formula & space group & theory & remark & highest-frequency Γ mode without LO–TO splitting [cm-1] \\
\hline
C12H9NOS2 & #14 & rVV10 & doubtful: the cell isn't fully relaxed; without LO-TO splitting & 3185 \\